First-principles data

Compound & Symmetry & Case & Method & Result \\
\hline
(1 0 0) famatinite-type InGa$_{3}$N$_{4}$ surface & - & slab thickness = 9.3 Å & PBEsol & specific surface energy 2.1 J/m^2 \\
tetragonal SnGe$_{2}$N$_{4}$ & I-42d & neutral N monovacancy (VN), 28-atom supercell & HSE06 & computed largest energy gap near the Fermi level 0.930 eV; computed HOMO-LUMO gap 0.636 eV; net μ$_{spin}$ per cell 1 μB; largest on-site spin moment 0.098 μB \\